Simulation summary

1L-MoSeTe/1L-platinum diselenide
functional: HSE06 with r2SCAN's spin-orbit shift
calculated lower sheet's gap: 1.741 eV
calculated upper sheet's gap: 1.592 eV

1L-tungsten ditelluride/1L-zirconium disulfide
functional: HSE06 with r2SCAN's spin-orbit shift
remark: unreliable, as it has next to no gap
calculated lower sheet's gap: 1.981 eV
calculated upper sheet's gap: 1.139 eV

1L-germanium monosulfide/1L-PtSTe
functional: HSE06 with r2SCAN's spin-orbit shift
calculated lower sheet's gap: 1.230 eV
calculated upper sheet's gap: 2.380 eV

1L-Mo$_x$W$_{1-x}$Se$_2$ (x = 0.5)/1L-PtSSe
functional: HSE06 with r2SCAN's spin-orbit shift
calculated lower sheet's gap: 2.111 eV
calculated upper sheet's gap: 1.759 eV

1L-Mo$_x$W$_{1-x}$Te$_2$ (x = 0.5)/1L-hafnium disulfide
functional: HSE06 with r2SCAN's spin-orbit shift
remark: unreliable, as it has next to no gap
calculated lower sheet's gap: 2.007 eV
calculated upper sheet's gap: 1.286 eV

1L-platinum diselenide/1L-tungsten ditelluride
functional: HSE06 with r2SCAN's spin-orbit shift
calculated lower sheet's gap: 1.139 eV
calculated upper sheet's gap: 1.741 eV

1L-germanium selenide/1L-tungsten disulfide
functional: HSE06 with r2SCAN's spin-orbit shift
calculated lower sheet's gap: 2.044 eV
calculated upper sheet's gap: 1.819 eV

1L-HfSSe/1L-cadmium iodide
functional: HSE06 with r2SCAN's spin-orbit shift
calculated lower sheet's gap: 3.116 eV
calculated upper sheet's gap: 1.411 eV

1L-Mo$_x$W$_{1-x}$S$_2$ (x = 0.5)/1L-germanium selenide
functional: HSE06 with r2SCAN's spin-orbit shift
calculated lower sheet's gap: 1.819 eV
calculated upper sheet's gap: 2.051 eV

1L-zirconium nitride chloride/1L-molybdenum diselenide
functional: HSE06 with r2SCAN's spin-orbit shift
calculated lower sheet's gap: 1.795 eV
calculated upper sheet's gap: 2.881 eV

1L-gallium(II) sulfide/1L-gallium telluride
functional: HSE06 with r2SCAN's spin-orbit shift
calculated lower sheet's gap: 2.105 eV
calculated upper sheet's gap: 3.297 eV

1L-antimony telluride/1L-zirconium triselenide
functional: HSE06 with r2SCAN's spin-orbit shift
calculated lower sheet's gap: 1.222 eV
calculated upper sheet's gap: 0.718 eV